[r²SCAN] cubic Cs₂SiCl₆ (space group Fm3̄m, No. 225): magnetic moment = 0.00 μB/atom
[r²SCAN] rhombohedral rubidium zirconium phosphate (space group R3̄c, No. 167): magnetic moment = 0.00 μB/atom
[r²SCAN] orthorhombic LaNi₂H₅ (space group Cmm2, No. 35): magnetic moment = 0.00 μB/atom
[r²SCAN] orthorhombic KHgScTe₃ (space group Cmcm, No. 63): magnetic moment = 0.00 μB/atom
[r²SCAN] orthorhombic SrHfF₆ (space group Cmme, No. 67): magnetic moment = 0.00 μB/atom
[r²SCAN] monoclinic lithium aluminum tetrafluoride (space group C2/c, No. 15): magnetic moment = 0.00 μB/atom
[r²SCAN] tetragonal LiBaAlSb₂ (space group I4̄m2, No. 119): magnetic moment = 0.00 μB/atom
[r²SCAN] cubic ScHf₃BN₃ (space group Pm3̄m, No. 221): magnetic moment = 0.00 μB/atom
[GGA-PBEsol] rhombohedral Ti₂TaMo₄ (space group R3̄m, No. 166): magnetic moment = 0.00 μB/atom
[r2SCAN+rVV10] trigonal BaAg₂O₂ (space group P3̄m1, No. 164): magnetic moment = 0.00 μB/atom
[r2SCAN+rVV10] trigonal Li₂CeCl₆ (space group P3̄1m, No. 162): magnetic moment = 0.00 μB/atom
[r²SCAN] Rb2PdF6 (space group Fm-3m): magnetic moment = 0.00 μB/atom